Simulation summary

BiLi₂NaI₆ in R3, no. 146 was studied in TASK, where its m_h* (harmonic average over directions) equals 1.637 m₀.